Crystal & Symmetry & Functional & Lu–neighbour distance averaged over the 13 closest atoms [Å] \\
\hline
LuScNi2Ga4 & Amm2 & r2SCAN & 2.993 \\